r2SCAN+rVV10 run on pristine C54 TiSi₂(001), F atom (bonded to H, and to Ti of the surface) of intact adsorbed HF, surface coverage 0.64 nm⁻² (remark: the thin slab distorts; the surface is metastable, as it has a lower form) finished: bond length d(F-H) = 0.98 Å, d(F–Ti_surf) = 2.20 Å, vertical position with respect to the top non-H surface atom prior to adsorption = 2.2 Å
r2SCAN+rVV10 run on AlN(0001) with its top Al layer fully capped by NH₂ and NH₃ in a 3:1 ratio, F atom (in HF, which has no bond to the surface; bonded to H; donating an H bond to F) of reacted F2 (split into HF (with H from the slab, with no bond to the surface) and F (on Al)), surface coverage 1.00 nm⁻² (remark: the slab has an unscreened polarization field; other products may be lower) finished: bond length d(F-H) = 0.95 Å, d(H···F) of the donated H-bond = 1.54 Å, vertical position with respect to the top non-H surface atom prior to adsorption = 2.1 Å